First-principles data

## SiH3(NMe2) adsorbed on a free monolayer of WS2, coverage 0.72 per nm², intact
HSE06-D3//r2SCAN+rVV10 results
remark: not checked against measurements
Ead (negative values indicate attraction to the surface): -0.66 eV

## Mo(CO)6 adsorbed on Si-terminated tetragonal MoSi2(112)
r2SCAN+rVV10//rev-vdW-DF2 results
remark: the same calculation in rev-vdW-DF2 missed its lab check; some starts fell apart, so it may be short-lived
adsorption energy, with more negative values meaning stronger binding: -0.63 eV
ΔEf [Mo(s), CH4(g), H2O(g), H2(g) reference]: 12.54 eV

## HCOOH on unpassivated, bare Co(0001), coverage 1.19 per nm², intact
r2SCAN+rVV10 results
remark: this method missed its lab check
Ead (negative values indicate attraction to the surface): -0.79 eV

## AsH3 adsorbed on AlN(0001) with NH2 on 3/4 of the top Al atoms and NH3 on the remaining 1/4, coverage 1.00 per nm², intact
ωB97M-V//r2SCAN+rVV10 results
remark: not checked against measurements; the slab has an unscreened polarization field
Ead (negative values indicate attraction to the surface): -0.25 eV

## Sn(NMe2)4 adsorbed on fluorinated monoclinic HfO2(001), with 7.6 bridging F per nm², coverage 0.95 per nm², intact
RPBE-D3//r2SCAN+rVV10 results
remark: not checked against measurements; one of several forms of this termination; the surface is metastable, as it has a lower form
Ead (negative values indicate attraction to the surface): -2.28 eV

## HBr adsorbed on Al-terminated Al3Ta(110)
optB88-vdW//rev-vdW-DF2 results
remark: the same calculation in rev-vdW-DF2 missed its lab check
adsorption energy, with more negative values meaning stronger binding: -0.33 eV

## HF* on O-precovered Mo(110), 8.0 O nm⁻², 1.12 nm² cell
RPBE//rev-vdW-DF2 results
remark: the same calculation in rev-vdW-DF2 missed its lab check on clean surfaces
adsorption energy, with more negative values meaning stronger binding: -0.01 eV
change in adsorbate binding energy from the clean surface (positive = weakened, negative = strengthened): 0.04 eV

## HfCl4 adsorbed on graphite(0001), coverage 0.77 per nm², intact
RPA@PBEsol//r2SCAN+rVV10 results
remark: not checked against measurements
Ead (negative values indicate attraction to the surface): -0.44 eV